Computed values

We ran HSE06 on Cs₂NiPo₂ [Immm] and found that its calculated band gap is 1.2 eV.
When a neutral Zn vacancy (4-fold site) in Ca2Zn6Si3 [P31m] (33-atom cell, from the pure elements) is calculated with LDA (remark: doubtful: it includes the strain energy of another functional's geometry), the defect formation energy is 1.4 eV.
We ran r2SCAN+rVV10 on Mn₂HfWO₈ [Cmmm] (remark: not the ground state) and found that its hole conductivity effective mass (directional harmonic mean) is 0.637 mₑ and its max. atomic spin moment m_s is 3.451 μB.
We ran PBEsol on CaSn2S3 [I4/mmm] and found that its K_0 is 60 GPa.
When ordered ZrIn₀.₅Al₀.₅ [Pmmm] is calculated with SG4, the density of electronic states g(E) within roughly 0.2 eV on either side of the Fermi level is 0.743 states/eV per atom, the average Fermi velocity is 3.995 10⁵ m/s, the Voigt–Reuss–Hill shear modulus is 53.52 GPa, the E_Hill is 137.7 GPa, the Poisson's ratio (Voigt–Reuss–Hill average) is 0.286 and the longitudinal wave speed c_L in a polycrystal is 5.166 km s⁻¹.
When the point defect Bi(As) in Ca₅As₄P₄ [C2/m] (sublattice concentration 1/8) is calculated with HSE06, the calculated width of the largest electronic gap close to E_F is 1.389 eV and the calculated HOMO-LUMO gap is 1.389 eV.
When Li substituting for Cu in L12 AuCu3 [Pm-3m] (1 in 24) is calculated with r2SCAN, the substitutional energy is -0.6 eV.
We ran MS1 on PdCuAg6 [Fmmm] (remark: doubtful) and found that its density of electronic states g(E) within roughly 0.4 eV on either side of the Fermi level is 0.321 states/eV per atom.
We ran vdW-DF3-opt1 on a (11-20)-oriented surface of LiNbO3-type MgTiO₃ [R3c] (thickness t = 7.6 Å) and found that its CBM depth below vacuum is 4.0 eV.
We ran r2SCAN on the point defect v(Au)⁰ (8-fold site) in Au₄AgZn₂Al [R-3m] (32-atom host supercell, chemical potentials taken from the elemental phases) and found that its defect formation energy is 0.6 eV.
When a (001)-oriented surface of RbTiSe₂ [C2/c] (thickness t = 8.3 Å) is calculated with r2SCAN, the max. atomic spin moment m_s is 0.841 μB.
We ran EV93 on a (010)-oriented surface of Sc₆SiS₅ [C2/m] (thickness t = 16.5 Å) and found that its work function φ is 2.5 eV.
When a (010)-oriented surface of Cd₃HgS₃Se [Cm] (thickness t = 4.2 Å) is calculated with LDA (remark: doubtful: it includes the strain energy of another functional's geometry), the E_surf is 0.4 J m-2.
We ran WC on the point defect As(Si) in sillimanite (Al₂SiO₅) [Pnma] (sublattice concentration 1/4) and found that its net magnetic moment of the simulation cell (spin only) is 1 μB and its max. atomic spin moment m_s is 0.308 μB.
We ran HSE12 on a (100)-oriented surface of CsGaBr₄ [Pnma] (thickness t = 18.2 Å) and found that its calculated minimum direct band gap is 5.109 eV.
When Zr₃Nb₃Au₂ [R32] is calculated with MACE-MPA-0 (machine-learned potential), the Voigt–Reuss–Hill shear modulus is 49.74 GPa, the E_Hill is 132.8 GPa, the ω_max(Γ) of the simulation cell is 133.8 cm-1, the mixing energy relative to Nb₃Au and Zr₃Au in the Pm-3n structure is 36.41 meV/atom, the Poisson's ratio (Voigt–Reuss–Hill average) is 0.334 and the longitudinal wave speed c_L in a polycrystal is 4.410 km s⁻¹.